* the reaction PF2O* → PFO* + F* on Co(0001): rev-vdW-DF2 (remark: this method missed its lab check) intrinsic activation energy of the surface step, from the adsorbed reactant 0.99 eV
* Q³ α-cristobalite SiO2(101) surface (4.9 SiOH nm⁻²), band of the bend of OH bonded to Si (mixed with the Si-O stretch of OH bonded to Si; motion of the slab's own bonds; the 3rd highest in wavenumber of 3 such; one mode per cell) at the reacting site after the step Ta-O-H* + HfCl4 → Ta-O-HfCl3* + HCl (earlier: TaCl5 binds at O-H and loses Cl as HCl, then H2O replaces the grafted group's Cl with OH, releasing HCl (four times)), computational cell 1.6 nm² in area: rev-vdW-DF2 (remark: not checked against measurements; the product may have lower forms) IR intensity per cell with the field normal to the surface 34 km/mol
* OH-terminated m-HfO2(001) (7.6 bridging OH nm⁻²), surface Hf atom (bonded to 6 O, and to C of the adsorbate; 1.1 Å below the adsorbate-free surface's top heavy atom) beside intact adsorbed CO, at a coverage of 0.95/nm²: r²SCAN ΔSCF on r²SCAN+rVV10 geometries (remark: its lab check passed, but had no case like this; its calibration, in a metal, may not carry over; less sure for a transition metal in a compound) Hf 4f7/2 BE (vs. E_vac of the adsorbate-free surface, one-point calibration to experiment) 21.44 eV
* near-interface N_Si in SiO2/4H-SiC (polar faces), 0.6 Å into the 4H-SiC from interface 2, the C face, (000-1), of 4H-SiC against SiO2, at a site bonded to 4 C, Fermi level at the VBM of 4H-SiC, against N2 molecules and Si: HISS (remark: one site in one model; includes a wider rearrangement of the stack; its depth differs with its charge; not checked against measurements) defect formation energy in charge state +2 1.21 eV